Simulation summary

Compound & Space group & System & Functional & Density of states within about 0.4 eV of the Fermi level [states/eV per atom] \\
\hline
Pd3InAs & P1 & neutral In vacancy (site 1 of 2), 30-atom cell & AM05 & 0.426 \\
triclinic GaMg2Ba2 & P-1 & - & r2SCAN-L & 0.688 \\